harmonic transition-state theory on rev-vdW-DF2 predicts that the reaction cyclo[CH2CH2CHCHCH]* → CpH* + H* on Si-terminated Mo5Si3(110) (remark: this method missed its lab check on barriers) has a log10 of the forward rate constant in s⁻¹ at 200 °C of 8.3, a log10 of the forward rate constant in s⁻¹ at 300 °C of 9.0, a log10 of the forward rate constant in s⁻¹ at 400 °C of 9.6 and a 300 °C reverse rate constant per site at unit coverages, log10(k/s⁻¹) of 5.3.

harmonic transition-state theory on optB88-vdW//rev-vdW-DF2 gives cyclo[CH(SiCl)CHCHCHCH]* → cyclo[CH(Si)CHCHCHCH]* + Cl* on Si/Ti-terminated Ti₅Si₃(0001) (remark: the same calculation in rev-vdW-DF2 missed its lab check on barriers; the program warned about an electronic state) a log10 of the forward rate constant in s⁻¹ at 200 °C of 12.5, a log10 of the forward rate constant in s⁻¹ at 300 °C of 12.5, a log10 of the forward rate constant in s⁻¹ at 400 °C of 12.5 and a 300 °C reverse rate constant per site at unit coverages, log10(k/s⁻¹) of 1.0.

harmonic transition-state theory on RPBE//rev-vdW-DF2 gives the elementary step ZnCl₂* → ZnCl* + Cl* on Zn-covered Ru(0001) with 15.7 preadsorbed Zn atoms per nm² (1.02 nm² cell) a log10 of the forward rate constant in s⁻¹ at 200 °C of 11.8, a log10 of the forward rate constant in s⁻¹ at 300 °C of 11.9, a log10 of the forward rate constant in s⁻¹ at 400 °C of 11.9, a 300 °C reverse rate constant per site at unit coverages, log10(k/s⁻¹) of 11.2 and a log10 of the probability of reaction per surface impingement from the gas at 300 °C of -2.2.

harmonic transition-state theory on optB88-vdW//rev-vdW-DF2 predicts that the reaction NH* + O* → OH* + N* on Si-terminated CoSi2(111) precovered with 9.9 N per nm² (1.12 nm² cell) (remark: the same calculation in rev-vdW-DF2 missed its lab check on clean surfaces' barriers; the surface itself rearranges; the layer rearranges into a higher form than its reference, and a lower one may exist; an adsorbed state may be short-lived; the program warned about an electronic state; may include a further rebuilding of the surface; a lower minimum lies just before the saddle) has a common logarithm of the rate constant of the forward reaction in s⁻¹ per site, at 200 °C and unit coverages of 13.0, a common logarithm of the rate constant of the forward reaction in s⁻¹ per site, at 300 °C and unit coverages of 13.1 and a common logarithm of the rate constant of the forward reaction in s⁻¹ per site, at 400 °C and unit coverages of 13.1.

harmonic transition-state theory on rev-vdW-DF2 gives the reaction Ir(C2H4)2(acac)* + O* → Ir(CH3C(O)CHC(CH2)O)(C2H4)2* + OH* on Ir(100) (acac: acetylacetonate) (remark: this method missed its lab check on barriers) a common logarithm of the rate constant of the forward reaction in s⁻¹ per site, at 200 °C and unit coverages of 6.1, a common logarithm of the rate constant of the forward reaction in s⁻¹ per site, at 300 °C and unit coverages of 7.0 and a common logarithm of the rate constant of the forward reaction in s⁻¹ per site, at 400 °C and unit coverages of 7.7.

harmonic transition-state theory on RPBE//rev-vdW-DF2 predicts that the reaction Mo(PhEt)2* → Mo(PhEt)* + PhEt* on Mo(321) precovered with 7.8 H per nm² (1.67 nm² cell, PhEt: ethylbenzene) (remark: an adsorbate's ring lies on the surface, and has nearly left its metal; DFT didn't follow the whole path; may be too fast, as any rise to the separated fragments isn't counted) has a log10 of the forward rate constant in s⁻¹ at 200 °C of 8.9, a log10 of the forward rate constant in s⁻¹ at 300 °C of 9.7 and a log10 of the forward rate constant in s⁻¹ at 400 °C of 10.2.

harmonic transition-state theory on optB88-vdW//rev-vdW-DF2 gives the elementary step AlHI₂* → AlI₂* + H* on D0₂₃-type ZrAl₃(110) with Al termination (remark: the same calculation in rev-vdW-DF2 missed its lab check on barriers) a log10 of the forward rate constant in s⁻¹ at 200 °C of 10.3, a log10 of the forward rate constant in s⁻¹ at 300 °C of 10.9, a log10 of the forward rate constant in s⁻¹ at 400 °C of 11.3, a 300 °C reverse rate constant per site at unit coverages, log10(k/s⁻¹) of 11.9 and a log10 of the probability of reaction per surface impingement from the gas at 300 °C of 0.0.

harmonic transition-state theory on optB88-vdW//rev-vdW-DF2 predicts that the reaction (EtCp)* → cyclo[C(CHCH3)CHCHCHCH]* + H* on Rh(100) (remark: the same calculation in rev-vdW-DF2 missed its lab check on barriers) has a log10 of the forward rate constant in s⁻¹ at 200 °C of 10.3, a log10 of the forward rate constant in s⁻¹ at 300 °C of 10.6, a log10 of the forward rate constant in s⁻¹ at 400 °C of 10.9 and a 300 °C reverse rate constant per site at unit coverages, log10(k/s⁻¹) of 6.5.

harmonic transition-state theory on RPBE//rev-vdW-DF2 predicts that dissociation of adsorbed Si₃H₈ into adsorbed SiH₃SiH₂ and SiH₃ on the Si-terminated (112) surface of tetragonal MoSi₂ carrying 8.1 Cl atoms per nm² (1.24 nm² cell) (remark: the surface itself rearranges; the layer has a lower arrangement that the search missed; the layer rearranges into a higher form than its reference, and a lower one may exist; may include a further rebuilding of the surface; DFT didn't follow the whole path; the reactant is unbound in this method, so this means little) has a log10 of the forward rate constant in s⁻¹ at 200 °C of -28.1, a log10 of the forward rate constant in s⁻¹ at 300 °C of -21.1 and a log10 of the forward rate constant in s⁻¹ at 400 °C of -16.3.

harmonic transition-state theory on r²SCAN+rVV10//rev-vdW-DF2 gives the dissociation step *CH₃N(CH₃)NH → *N(CH₃)₂ + *NH on the (100) facet of HfN terminated by both Hf and N (remark: the same calculation in rev-vdW-DF2 missed its lab check on barriers) a log10 of the forward rate constant in s⁻¹ at 200 °C of 6.3, a log10 of the forward rate constant in s⁻¹ at 300 °C of 7.6, a log10 of the forward rate constant in s⁻¹ at 400 °C of 8.5 and a 300 °C reverse rate constant per site at unit coverages, log10(k/s⁻¹) of -6.9.

harmonic transition-state theory on optB88-vdW//rev-vdW-DF2 predicts that the reaction Ru(acac)2(CO)2* → Ru(acac)2(CO)* + CO* on Al-terminated RuAl(100) precovered with 1.9 CH3CH(CH2)CH3 per nm² (1.61 nm² cell, acac: acetylacetonate) (remark: the same calculation in rev-vdW-DF2 missed its lab check on clean surfaces' barriers; may be too fast, as any rise to the separated fragments isn't counted) has a log10 of the forward rate constant in s⁻¹ at 200 °C of 1.2, a log10 of the forward rate constant in s⁻¹ at 300 °C of 3.0, a log10 of the forward rate constant in s⁻¹ at 400 °C of 4.2 and a log10 γ (reaction probability per gas-phase collision with the surface, no blocking by the layer, 300 °C) of 0.0.

harmonic transition-state theory on optB88-vdW//rev-vdW-DF2 gives the decomposition of adsorbed Si(CH₃)₃(OC(CH₃)(CHC(CH₃)(O))) to adsorbed acetylacetonate and adsorbed Si(CH₃)₃ on Pt(111) (acac: acetylacetonate) (remark: the same calculation in rev-vdW-DF2 missed its lab check on barriers) a log10 of the forward rate constant in s⁻¹ at 200 °C of -2.2, a log10 of the forward rate constant in s⁻¹ at 300 °C of 0.2, a log10 of the forward rate constant in s⁻¹ at 400 °C of 1.9, a 300 °C reverse rate constant per site at unit coverages, log10(k/s⁻¹) of 1.0 and a log10 of the probability of reaction per surface impingement from the gas at 300 °C of -3.4.

harmonic transition-state theory on RPBE//rev-vdW-DF2 gives the reaction AlH3(N(CH3)3)* → AlH2(N(CH3)3)* + H* on Al-terminated θ-CuAl2(001) precovered with 2.2 Me-amd per nm² (1.83 nm² cell, Me-amd: N,N'-dimethylacetamidinate) (remark: the layer has a lower arrangement that the search missed; the layer rearranges into a higher form than its reference, and a lower one may exist; may be too fast, as any rise to the separated fragments isn't counted; the reactant is unbound in this method, so this means little) a log10 of the forward rate constant in s⁻¹ at 200 °C of 9.6, a log10 of the forward rate constant in s⁻¹ at 300 °C of 10.3 and a log10 of the forward rate constant in s⁻¹ at 400 °C of 10.9.

harmonic transition-state theory on rev-vdW-DF2 predicts that the surface reaction Si₃H₈(a) → SiH₃SiH₂(a) + SiH₃(a) on Si-terminated Mo₃Si(110) with I preadsorbed at 5.9 atoms nm⁻² (1.35 nm² cell) (remark: this method missed its lab check on clean surfaces' barriers; it may split as it lands; the layer rearranges into a higher form than its reference, and a lower one may exist; no saddle, and the path may rise further) has a log10 of the forward rate constant in s⁻¹ at 200 °C of -6.8, a log10 of the forward rate constant in s⁻¹ at 300 °C of -4.0 and a log10 of the forward rate constant in s⁻¹ at 400 °C of -2.0.

harmonic transition-state theory on r²SCAN+rVV10//rev-vdW-DF2 gives the reaction Hf(N(CH3)2)4* → Hf(CH3NCH2)(N(CH3)2)3* + H* on Si-terminated HfSi(210) (axes b < c < a) (remark: the same calculation in rev-vdW-DF2 missed its lab check on barriers) a log10 of the forward rate constant in s⁻¹ at 200 °C of 4.6, a log10 of the forward rate constant in s⁻¹ at 300 °C of 6.1, a log10 of the forward rate constant in s⁻¹ at 400 °C of 7.1, a 300 °C reverse rate constant per site at unit coverages, log10(k/s⁻¹) of 3.6 and a log10 of the probability of reaction per surface impingement from the gas at 300 °C of 0.0.

harmonic transition-state theory on optB88-vdW//rev-vdW-DF2 predicts that Ta(NH₂)I₄* → TaI₄* + NH₂* on the N-terminated ε-TaN(10-11) surface (remark: the same calculation in rev-vdW-DF2 missed its lab check on barriers; the barrier may be far too high, as the path may not begin at the reactant's lowest pose; only an estimate, as no saddle converged) has a log10 of the forward rate constant in s⁻¹ at 200 °C of 2.4, a log10 of the forward rate constant in s⁻¹ at 300 °C of 4.3, a log10 of the forward rate constant in s⁻¹ at 400 °C of 5.6 and a 300 °C reverse rate constant per site at unit coverages, log10(k/s⁻¹) of -0.5.

harmonic transition-state theory on rev-vdW-DF2 gives the reaction SiHOCH(CH3)2* → CH3CH(CH3)O* + SiH* on Si/Ti-terminated C54-TiSi2(131) (axes a < b < c) (remark: this method missed its lab check on barriers) a log10 of the forward rate constant in s⁻¹ at 200 °C of 11.7, a log10 of the forward rate constant in s⁻¹ at 300 °C of 11.9, a log10 of the forward rate constant in s⁻¹ at 400 °C of 12.0 and a 300 °C reverse rate constant per site at unit coverages, log10(k/s⁻¹) of 7.9.

harmonic transition-state theory on RPBE//rev-vdW-DF2 predicts that Si₂H₆_ads + Cl_ads → SiH₃SiH₂_ads + HCl_ads on mixed Co/Si-terminated CoSi(100) pre-covered with 8.5 Cl per nm² (1.17 nm² cell) (remark: the surface itself rearranges; it may split as it lands; the layer rearranges into a higher form than its reference, and a lower one may exist) has a common logarithm of the rate constant of the forward reaction in s⁻¹ per site, at 200 °C and unit coverages of -16.3, a common logarithm of the rate constant of the forward reaction in s⁻¹ per site, at 300 °C and unit coverages of -11.5 and a common logarithm of the rate constant of the forward reaction in s⁻¹ per site, at 400 °C and unit coverages of -8.2.

harmonic transition-state theory on r²SCAN+rVV10//rev-vdW-DF2 predicts that the reaction SiIN(C(CH₃)(NCH₃))(CH₃)* ⟶ SiN(C(CH₃)(NCH₃))(CH₃)* + I* on a NiSi(010) slab terminated by Ni and Si (cell axes ordered b < a < c) (remark: the same calculation in rev-vdW-DF2 missed its lab check on barriers) has a log10 of the forward rate constant in s⁻¹ at 200 °C of 11.8, a log10 of the forward rate constant in s⁻¹ at 300 °C of 11.9, a log10 of the forward rate constant in s⁻¹ at 400 °C of 11.9 and a 300 °C reverse rate constant per site at unit coverages, log10(k/s⁻¹) of 8.8.

harmonic transition-state theory on RPBE//rev-vdW-DF2 gives the reaction Ti(N(CH3)2)2Cl2* → Ti(CH3NCH2)(N(CH3)2)Cl2* + H* on Al-terminated γ-TiAl(110) precovered with 6.6 H per nm² (1.37 nm² cell) (remark: the layer rearranges into a lower form than its reference; the layer has a lower arrangement that the search missed; counts from the reactant's rearranged layer; the top may be too high, as its layer is in a higher form than the reactant's; may be too fast, as any rise to the separated fragments isn't counted) a log10 of the forward rate constant in s⁻¹ at 200 °C of -3.3, a log10 of the forward rate constant in s⁻¹ at 300 °C of -0.3 and a log10 of the forward rate constant in s⁻¹ at 400 °C of 1.8.

harmonic transition-state theory on RPBE//rev-vdW-DF2 predicts that the dissociation of adsorbed SiI₃N(CH₃)₂ into adsorbed SiI₂N(CH₃)₂ and adsorbed I on the Si-terminated (021) surface of ZrSi₂ (c < a < b setting) (remark: the reactant is unbound in this method, so this means little) has a log10 of the forward rate constant in s⁻¹ at 200 °C of 11.9, a log10 of the forward rate constant in s⁻¹ at 300 °C of 12.0 and a log10 of the forward rate constant in s⁻¹ at 400 °C of 12.0.

harmonic transition-state theory on optB88-vdW//rev-vdW-DF2 gives the Ta(CH₃)₃Cl₂* → Ta(CH₃)₃Cl* + Cl* step on Al-terminated Al₃Ta(110) at a C₂H₅ precoverage of 5.0 nm⁻² (1.4 nm² cell) (remark: the same calculation in rev-vdW-DF2 missed its lab check on clean surfaces' barriers; the barrier may be too high, as the path starts above the reactants' lowest state; the layer rearranges into a higher form than its reference, and a lower one may exist; may be too fast, as any rise to the separated fragments isn't counted) a log10 of the forward rate constant in s⁻¹ at 200 °C of 1.6, a log10 of the forward rate constant in s⁻¹ at 300 °C of 3.7, a log10 of the forward rate constant in s⁻¹ at 400 °C of 5.2 and a log10 γ (reaction probability per gas-phase collision with the surface, no blocking by the layer, 300 °C) of -8.6.

harmonic transition-state theory on r²SCAN+rVV10//rev-vdW-DF2 predicts that the reaction Ti(CH3CH(CH3)O)4* → TiO(CH3CH(CH3)O)3* + CH3CHCH3* on N/Ti-terminated TiN(100) (remark: the same calculation in rev-vdW-DF2 missed its lab check on barriers) has a log10 of the forward rate constant in s⁻¹ at 200 °C of 2.7, a log10 of the forward rate constant in s⁻¹ at 300 °C of 4.6, a log10 of the forward rate constant in s⁻¹ at 400 °C of 6.1, a 300 °C reverse rate constant per site at unit coverages, log10(k/s⁻¹) of -1.7 and a log10 of the probability of reaction per surface impingement from the gas at 300 °C of 0.0.

harmonic transition-state theory on rev-vdW-DF2 gives the reaction Ni(iPr-dad)2* → Ni(iPr-dad)* + iPr-dad* on Al/Ni-terminated NiAl(110) precovered with 0.6 iPr-dad per nm² (1.64 nm² cell, iPr-dad: 1,4-diisopropyl-1,4-diazabutadiene) (remark: this method missed its lab check on clean surfaces' barriers; the path may rise further; only an estimate, as no saddle converged; may be too fast, as any rise to the separated fragments isn't counted) a log10 of the forward rate constant in s⁻¹ at 200 °C of -1.6, a log10 of the forward rate constant in s⁻¹ at 300 °C of 0.5 and a log10 of the forward rate constant in s⁻¹ at 400 °C of 2.0.